formula & system & expt. & method & theoretical width of the largest electronic gap close to E_F [eV] & theoretical HOMO-LUMO gap [eV] & total magnetization of the cell [μ_B] & highest spin moment of any atom [μ_B] \\
\hline
wurtzite gallium(III) nitride & point defect Au(Ga), 5.56% Au doping & undoped GaN (2H, P63mc): band gap = 3.4 eV & DSH & 0.844 & 0.000 & 2 & 0.484 \\